First-principles data

| compound | symmetry | system | theory | result |
|---|---|---|---|---|
| orthorhombic Na2NiO2 | Immm | +1% axial strain in the [100] direction | r²SCAN | wavenumber of the lowest-lying optical phonon at the Brillouin zone centre (negative if imaginary) 148.0 cm⁻¹ |
| wurtzite ZnO | P63mc | +1% uniaxial strain along [11-20] | Tersoff (force field) | wavenumber of the lowest-lying optical phonon at the Brillouin zone centre (negative if imaginary) 129.1 cm⁻¹ |
| monoclinic ScGaAl2N4 | Cm | +2.4% biaxial strain parallel to (010), zero out-of-plane strain | PBE | wavenumber of the lowest-lying optical phonon at the Brillouin zone centre (negative if imaginary) 170.9 cm⁻¹; average ε∞ 5.697; long-wavelength refractive index n∞ averaged over polarisation directions 2.387 |
| hcp elemental magnesium | - | +2% (0001) biaxial strain | PET-OMAD-S (machine-learned potential) | wavenumber of the lowest-lying optical phonon at the Brillouin zone centre (negative if imaginary) 129.4 cm⁻¹ |
| trigonal ZrAlN2 | P-3m1 | - | SevenNet-l3i5 (machine-learned potential) | wavenumber of the lowest-lying optical phonon at the Brillouin zone centre (negative if imaginary) -116.9 cm⁻¹ |
| monoclinic HfTi2IrSi4 | Pm | - | MACE-MPA-0 (machine-learned potential) | wavenumber of the lowest-lying optical phonon at the Brillouin zone centre (negative if imaginary) 44.69 cm⁻¹ |
| rhombohedral SrAl2SnO6 | R32 | - | SevenNet-0 (machine-learned potential) | wavenumber of the lowest-lying optical phonon at the Brillouin zone centre (negative if imaginary) -213.9 cm⁻¹ |
| orthorhombic WRuN2 | Pmm2 | - | PET-OMat-S (machine-learned potential) | wavenumber of the lowest-lying optical phonon at the Brillouin zone centre (negative if imaginary) -133.9 cm⁻¹ |
| orthorhombic TaW | Cmmm | +2.4% (001) biaxial strain | PBE | wavenumber of the lowest-lying optical phonon at the Brillouin zone centre (negative if imaginary) 141.2 cm⁻¹ |
| GeBi2S2Te2 | - | two-dimensional crystal, +0.8% in-plane uniaxial strain perpendicular to the shortest lattice vector | PET-OMat-S (machine-learned potential) | wavenumber of the lowest-lying optical phonon at the Brillouin zone centre (negative if imaginary) 27.06 cm⁻¹ |
| hexagonal GaBNAs | P-6m2 | +2% axial strain in the [11-20] direction | PBE+D3(BJ) | wavenumber of the lowest-lying optical phonon at the Brillouin zone centre (negative if imaginary) 18.81 cm⁻¹ |
| rhombohedral CoCu2Al2 | R3m | - | PET-OMat-S (machine-learned potential) | wavenumber of the lowest-lying optical phonon at the Brillouin zone centre (negative if imaginary) 83.61 cm⁻¹ |
| zirconium disulphide | - | two-dimensional crystal, +2% equibiaxial in-plane strain | PBE | wavenumber of the lowest-lying optical phonon at the Brillouin zone centre (negative if imaginary) 138.2 cm⁻¹ |
| trigonal WMo2 | P-3m1 | -1.2% axial strain in the [0001] direction | PBEsol | wavenumber of the lowest-lying optical phonon at the Brillouin zone centre (negative if imaginary) 175.3 cm⁻¹ |
| NaTl-type LiCd | - | - | PBEsol | wavenumber of the lowest-lying optical phonon at the Brillouin zone centre (negative if imaginary) 119.6 cm⁻¹ |
| cubic ReNiSb | F-43m | - | PBEsol | wavenumber of the lowest-lying optical phonon at the Brillouin zone centre (negative if imaginary) 127.7 cm⁻¹ |
| InBiPBr | - | two-dimensional crystal, +2% equibiaxial in-plane strain | LDA | wavenumber of the lowest-lying optical phonon at the Brillouin zone centre (negative if imaginary) 61.29 cm⁻¹ |
| GeSSe | - | two-dimensional crystal | PBEsol | wavenumber of the lowest-lying optical phonon at the Brillouin zone centre (negative if imaginary) 127.2 cm⁻¹ |
| trigonal Hg6S5Te | P3m1 | - | PET-OMat-S (machine-learned potential) | wavenumber of the lowest-lying optical phonon at the Brillouin zone centre (negative if imaginary) 15.63 cm⁻¹ |
| wurtzite GaAs | P63mc | -2.25% uniaxial strain along [11-20], other dimensions held | bond-order (force field) | wavenumber of the lowest-lying optical phonon at the Brillouin zone centre (negative if imaginary) 92.23 cm⁻¹ |
| hexagonal boron monophosphide | P-6m2 | +2% biaxial strain parallel to (0001), zero out-of-plane strain | GFN1-xTB (tight binding) | wavenumber of the lowest-lying optical phonon at the Brillouin zone centre (negative if imaginary) -238.1 cm⁻¹ |
| trigonal Au3PdSn4 | P-3m1 | - | revPBE | wavenumber of the lowest-lying optical phonon at the Brillouin zone centre (negative if imaginary) 37.03 cm⁻¹ |
| ThOs2Si2 | I4/mmm | +3% uniaxial strain along [001], other dimensions held | SevenNet-0 (machine-learned potential) | wavenumber of the lowest-lying optical phonon at the Brillouin zone centre (negative if imaginary) 49.67 cm⁻¹ |
| monoclinic Hf3S4Se2 | Cm | - | SevenNet-0+D3(BJ) (machine-learned potential) | wavenumber of the lowest-lying optical phonon at the Brillouin zone centre (negative if imaginary) 56.94 cm⁻¹ |
| Pb4SSe3 | P4/mmm | -4.5% uniaxial strain along [001], other dimensions held | PBE | wavenumber of the lowest-lying optical phonon at the Brillouin zone centre (negative if imaginary) -35.13 cm⁻¹ |
| orthorhombic ZrHfMn | Imma | - | SevenNet-0 (machine-learned potential) | wavenumber of the lowest-lying optical phonon at the Brillouin zone centre (negative if imaginary) -40.72 cm⁻¹ |
| cubic GaB3P4 | P-43m | - | PBE | wavenumber of the lowest-lying optical phonon at the Brillouin zone centre (negative if imaginary) 181.1 cm⁻¹ |
| rhombohedral diindium trisulfide | R-3m | - | PET-MAD-S 1.6+D3(BJ) (machine-learned potential) | wavenumber of the lowest-lying optical phonon at the Brillouin zone centre (negative if imaginary) -97.44 cm⁻¹ |
| hexagonal TiCoSi | P-62m | -0.5% (0001) biaxial strain | SevenNet-0 (machine-learned potential) | wavenumber of the lowest-lying optical phonon at the Brillouin zone centre (negative if imaginary) 108.5 cm⁻¹ |
| delafossite silver aluminium oxide | R-3m | -2.4% axial strain in the [0001] direction | PBEsol | wavenumber of the lowest-lying optical phonon at the Brillouin zone centre (negative if imaginary) 97.54 cm⁻¹ |
| monoclinic Hf5ZrN6 | P2/m | - | PET-MAD-S 1.6 (machine-learned potential) | wavenumber of the lowest-lying optical phonon at the Brillouin zone centre (negative if imaginary) 101.9 cm⁻¹ |
| orthorhombic VSnS4 | Cmmm | - | SevenNet-0 (machine-learned potential) | wavenumber of the lowest-lying optical phonon at the Brillouin zone centre (negative if imaginary) -96.27 cm⁻¹ |